Simulation summary

r2SCAN+rVV10 run on ZnO (bulk) (space group P63mc), etch reaction ZnO(s) + 2 Hhfac(g) → Zn(hfac)2(g) + H2O(g) (remark: a structure isn't fully relaxed) finished: overall reaction energy per atom removed = 0.12 eV
r2SCAN+rVV10 run on fluorinated (-111)-oriented slab of monoclinic HfO2 with 18.3 × 10¹⁴ fluorine atoms per cm², reaction Hf* + 4 F* + 2 HNMe2(g) → Hf vacancy + HfF2(NMe2)2(g) + 2 HF(g) at a top Hf atom (originally bonded to already come out onto the surface, 6.3 Å from its site, and has 6 F), 1.31 nm² supercell with the surface rebuilt (remark: this method missed its lab check on which materials etch; the surface has many rebuilt forms, and lower ones may exist; the surface is metastable, as it has a lower form) finished: overall reaction energy per atom removed = 5.11 eV
ωB97M-V//r2SCAN+rVV10 run on amorphous ZrF4, reaction Zr* + 4 F* + HCl(g) → Zr vacancy + ZrF3Cl(g) + HF(g) at a top Zr atom (originally bonded to 6 F), 1.39 nm² cell (remark: r2SCAN+rVV10 missed its lab check on which materials etch; one site of one small amorphous model) finished: overall reaction energy per atom removed = 3.19 eV
ωB97M-V//r2SCAN+rVV10 run on amorphous-phase HfO2, θ(F) = 6.7 nm⁻², reaction Hf* + 4 F* + 4 HCl(g) → Hf vacancy + HfCl4(g) + 4 HF(g) at a top Hf atom (originally bonded to 5 F and 1 O), 1.19 nm² supercell (remark: r2SCAN+rVV10 missed its lab check on which materials etch; one patch of a glass that a learned potential made; the surface is metastable, as it has a lower form) finished: overall reaction energy per atom removed = 5.24 eV
r2SCAN+rVV10 run on LaCl3 (10-10), reaction La* + 3 Cl* + 2 NH3(g) → La vacancy + LaCl3(NH3)2(g) at a top La atom (originally bonded to 8 Cl), 1.96 nm² supercell (remark: not checked against measurements) finished: overall reaction energy per atom removed = 2.63 eV
ωB97M-V//r2SCAN+rVV10 run on HfF4(100), reaction Hf* + 4 F* + Htfac(g) → Hf vacancy + HfF3(tfac)(g) + HF(g) (tfac = trifluoroacetylacetonate) at a top Hf atom (originally bonded to 6 F), 1.52 nm² cell (remark: r2SCAN+rVV10 missed its lab check on which materials etch) finished: overall reaction energy per atom removed = 3.42 eV
rev-vdW-DF2//r2SCAN+rVV10 run on HfF4 (bulk) (space group C2/c), etch reaction HfF4(s) + 4 CH4(g) → Hf(CH3)4(g) + 4 HF(g) (remark: only r2SCAN+rVV10 has a lab check's verdict) finished: overall reaction energy per atom removed = 11.59 eV
HSE06-D3(BJ)//r2SCAN+rVV10 run on CuCl2(001), reaction Cu* + 2 Cl* + 2 PMe3(g) → Cu vacancy + CuCl2(PMe3)2(g) at a top Cu atom (originally bonded to 4 Cl), 1.67 nm² cell (remark: not checked against measurements; a lower magnetic state may exist; its electronic state is in doubt) finished: overall reaction energy per atom removed = 0.72 eV
HSE06-D3(BJ)//r2SCAN+rVV10 run on BaF2 (111), reaction Ba* + 2 F* + 2 Sn(acac)2(g) → Ba vacancy + Ba(acac)2(g) + 2 SnF(acac)(g) at a top Ba atom (originally bonded to 7 F), 1.48 nm² supercell (remark: r2SCAN+rVV10 missed its lab check on which materials etch) finished: overall reaction energy per atom removed = 4.84 eV
RPBE//r2SCAN+rVV10 run on LaF3 (0001), reaction La* + 3 F* + CH3CN(g) → La vacancy + LaF3(CH3CN)(g) at a top La atom (originally bonded to 9 F), 1.33 nm² supercell (remark: not checked against measurements) finished: overall reaction energy per atom removed = 2.31 eV
rev-vdW-DF2//r2SCAN+rVV10 run on AlF3 (bulk) (space group R-3c), etch reaction AlF3(s) + Hacnac(g) → AlF2(acnac)(g) + HF(g) (acnac = 4-iminopent-2-en-2-olate) (remark: only r2SCAN+rVV10 has a lab check's verdict) finished: overall reaction energy per atom removed = 1.89 eV
HSE06-D3(BJ)//r2SCAN+rVV10 run on bulk ScF3 (space group Pm-3m), etch reaction ScF3(s) + 2 HCl(g) → ScFCl2(g) + 2 HF(g) (remark: only r2SCAN+rVV10 has a lab check's verdict) finished: overall reaction energy per atom removed = 3.83 eV
r2SCAN+rVV10 run on GaF3(01-12) surface at a six-coordinate site, reaction Ga* + 3 F* + 3 CH4(g) → Ga vacancy + Ga(CH3)3(g) + 3 HF(g) at a top Ga atom (originally bonded to 6 F), 2.01 nm² supercell (remark: this method missed its lab check on which materials etch) finished: overall reaction energy per atom removed = 7.70 eV
r2SCAN+rVV10 run on YF3 (010), reaction Y* + 3 F* + HNMe2(g) → Y vacancy + YF2(NMe2)(g) + HF(g) at a top Y atom (originally bonded to 8 F), 1.66 nm² supercell (remark: this method missed its lab check on which materials etch) finished: overall reaction energy per atom removed = 7.95 eV
r2SCAN+rVV10 run on δ-ZnCl2(100) surface, reaction Zn* + 2 Cl* + 2 N2H4(g) → Zn vacancy + ZnCl2(N2H4)2(g) at a top Zn atom (originally bonded to 4 Cl), 1.82 nm² supercell (remark: not checked against measurements) finished: overall reaction energy per atom removed = 0.42 eV
ωB97M-V//r2SCAN+rVV10 run on F-terminated β-Ga2O3(010) (11.6 F/nm²), reaction Ga* + 3 F* + 2 C2H6(g) → Ga vacancy + GaF(C2H5)2(g) + 2 HF(g) at a top Ga atom (originally bonded to 3 F and 2 O), 1.37 nm² supercell (remark: r2SCAN+rVV10 missed its lab check on which materials etch; the surface is metastable, as it has a lower form) finished: overall reaction energy per atom removed = 6.53 eV